DFT results

Formula & Space group & Functional & Remark & Result \\
\hline
Ba2Pd4AgSn3 & P-4m2 & DFT (r2SCAN) & - & interband ε$_{2}$ at 3 eV 7.3; interband ε$_{2}$ at 5 eV 5.5 \\
triclinic Tl$_{2}$HCl$_{3}$ & No. 2 & r2SCAN+rVV10 & - & average Bader volume per Tl atom 31.0 Å3; average Bader volume per H atom 2.7 Å3; average Bader volume per Cl atom 31.3 Å3 \\
cubic TaZn$_{2}$ & No. 227 & DFT (r2SCAN) & - & ratio of absorption cross-section to particle volume for a small sphere suspended in water at wavelengths of 400 to 700 nm 16 μm²/μm³; ratio of absorption cross-section to particle volume for a small sphere suspended in water at wavelengths of 700 to 1350 nm 5.0 μm²/μm³ \\
orthorhombic Na$_{2}$InCl$_{5}$ & No. 63 & r2SCAN+rVV10 & - & electron effective mass along [100] 0.58 m_0; electron effective mass along [001] 0.60 m_0; effective electron mass in the b direction 0.98 m_0 \\
SrPdSn2Ge & I4mm & DFT (r2SCAN) & metallic, and in good metals electrons carry most of the heat & ratio of bulk modulus to shear modulus 2.50; longitudinal wave velocity 3.90 km s⁻¹; transverse elastic wave velocity v$_{t}$ 1.99 km s⁻¹; Debye-averaged speed of sound 2.23 km s⁻¹; Debye temperature T$_{D}$ 229 K; minimum phonon thermal conductivity 0.52 W m-1 K-1 \\
monoclinic Cu$_{3}$Co(OH)$_{6}$Cl$_{2}$ & No. 4 & r2SCAN+U shifted to the HSE06 gap & - & principal refractive index at 589 nm (40° from a) 1.80; refractive index (589 nm, 30° from c) 1.89; refractive index n$_{b}$ at 589 nm 1.91 \\
orthorhombic Rh$_{3}$AuZn$_{4}$ & No. 47 & DFT (r2SCAN) & - & orbital-resolved DOS at E$_{F}$ for Rh 4d (eV⁻¹ per Rh atom) 0.53; orbital-resolved DOS at E$_{F}$ for Au 5d (eV⁻¹ per Au atom) 0.048; orbital-resolved DOS at E$_{F}$ for Zn 3d (eV⁻¹ per Zn atom) 0.011 \\
monoclinic Y$_{4}$Fe$_{3}$B$_{6}$ & No. 12 & DFT (r2SCAN) & - & slope of ln(magnetic moment) vs. ln(volume) 1.33; bulk modulus B 99.5 GPa \\
TlSrAlF6 & Imma & DFT (r2SCAN) & - & electric field gradient V$_{zz}$ at Al 2.74 ×10²¹ V/m²; asymmetry parameter η of the Al EFG tensor 0.00; modulus of the aluminum nuclear quadrupole coupling e²Qq/h 9.72 MHz; highest pure quadrupole resonance frequency of aluminum 2.92 MHz \\
Er4Sb3 & I-43d & r2SCAN+rVV10 & - & E$_{form}$ -1.14 eV atom⁻¹ \\
quadruple perovskite SrCu$_{3}$Ru$_{4}$O$_{12}$ & - & DFT (r2SCAN) & - & slope of ln(magnetic moment) vs. ln(volume) 0.85; bulk modulus B 234 GPa \\
tetragonal Fe$_{2}$CoNi$_{9}$ & No. 123 & DFT (r2SCAN) & - & E$_{form}$ -0.08 eV atom⁻¹ \\